PBEsol+DMFT predicts that FeCo₄Si₂ in R-3m has a calculated electronic band gap of 0.0 eV.
MS-B86bl predicts that Au₃PTe₂S₂ in Pc has an electron band mass of 0.53 m₀.
TM predicts that PtSn₄ in Ccce (+1.5% shear, axes [010] and [001]) has a density of states within about 0.2 eV of the Fermi energy of 0.315 states/eV per atom.
WC gives TaRu₃ in I4/mmm (using the TaAl₃ cell parameters) a density of states within about 0.2 eV of the Fermi energy of 1.260 states/eV per atom and a mean carrier speed at the Fermi energy of 3.610 10⁵ m/s.
r2SCAN+SOC predicts that HfZr₂CoNi₂Al₃ in Amm2 (-1% (001) biaxial strain) has a calculated electronic band gap of 0.0 eV.
PET-MAD-S 1.6 (machine-learned potential) gives Ga₂AlAsN₂ in C222₁ a Debye temperature ΘD from the average sound velocity of 520.4 K.
LDA (VWN) gives Mn₂CoIn in F-43m (+3.6% (001) biaxial strain) (remark: doubtful) a density of states within about 0.2 eV of the Fermi energy of 0.741 states/eV per atom, a mean carrier speed at the Fermi energy of 1.896 10⁵ m/s, an electron spin polarization in an energy window around EF of -4.06 % and a largest single-site spin moment (m_max) of 3.042 μ_B.
DFT (PBEsol) gives Mn3Pt in P-4m2 (+1.6% uniaxial strain along [100]) a lattice parameter c of 3.742 angstrom, a calculated density of 11.79 g cm⁻³, a mean NN distance of 2.561 angstrom, a minimum distance from Pt to its nearest neighbors of 2.564 angstrom, a largest Pt–ligand distance in the first coordination shell of 2.695 angstrom and a strain averaged over the two transverse directions of -0.442 %.
r2SCAN+D3(BJ) predicts that SiO2 in P-3m1 has a median photon energy of the optical transitions of 15.33 eV.
r2SCAN+D3(BJ) gives LaAu2Li2 in I4/mmm (+1.6% biaxial strain in the (001) plane) a calculated electronic band gap of 0.0 eV.
HSE06 hybrid DFT predicts that MgZn₂Cl₆ in C2/m (-2.25% (001) biaxial strain) has a calculated minimum vertical band gap of 6.095 eV and an orientationally averaged effective hole mass (harmonic average) of 1.003 m₀.
AM05 predicts that ScNi2 in Fd-3m (at 10 GPa) has a lowest q = 0 optical phonon frequency ν_opt (minus sign if imaginary) of 116.2 cm⁻¹.
OFR2 predicts that La3Pd4Cu4 in Immm has an atomic volume of 19 A^3/atom.
PET-OMAD-S (machine-learned potential) gives In2Ga2Sb3As in R3m (remark: without LO-TO splitting) a maximum zone-center phonon frequency (no LO-TO splitting) of 214 cm⁻¹.
r2SCAN+rVV10 gives C₄HN₅ in P2₁/c ((010) plane strained biaxially by +2.4%, remaining dimensions unchanged) an electron band mass of 2.90 m₀.
DFT (PBEsol) predicts that Cs3AsO2S2 in Imm2 has an atomic volume of 31 A^3/atom.